DFT results

Crystal; Symmetry; Functional; Remark; Energy relative to the I212121 ordering [meV atom⁻¹]
CuAlSTe; P1, #1; vdW-DF-cx; doubtful: it includes the strain energy of another functional's geometry; 41.44